{"formula": "bond-switch-generated a-SiO₂ of normal density", "case": "one CO molecule, at one cell's bottleneck, in a ring of 7 Si and 7 O atoms, centred 2.36 Å from the nearest atom of the undisturbed glass, closest contact C to O 2.57 Å", "xc": "r²SCAN+rVV10", "remark": "not checked against measurements; the glass is a bond-switching model", "barrier to permeation (highest point of the easiest path through the glass, relative to the free gas) [eV]": 0.41, "barrier to diffusion (highest point of the easiest path through the glass, relative to the lowest site) [eV]": 0.72, "zero-point correction to the barrier to permeation [eV]": 0.05}